Formula & Symmetry & System & Method & Result \\
\hline
zirconium tungsten carbide (ZrWC2) & R-3m & - & DFT-PBEsol & a 3.170 Å; c-axis lattice parameter 15.57 Å \\
GaAl4PAs4 & R3m & - & DFT-PBE & a 4.023 Å; c-axis lattice parameter 49.26 Å; ρ 3.667 g/cm3; nearest-neighbor distance averaged over all atoms 2.451 Å; shortest nearest-neighbor distance 2.390 Å \\
manganese hafnium oxide (MnHfO3) & R3c & In at the Mn position, sublattice concentration 1/8 & DFT (LDA) & a 5.308 Å; c-axis lattice parameter 14.19 Å; average distance from the impurity site to the 6 nearest atoms 2.327 Å; relative change in volume per atom 1.805 % \\
Co2Cu intermetallic & P2/m & - & DFT-PBE & a 4.403 Å; length of lattice vector b 2.492 Å; c-axis lattice parameter 6.167 Å; ρ 8.907 g/cm3; nearest-neighbor distance averaged over all atoms 2.478 Å; β (conventional cell) 91.56 deg \\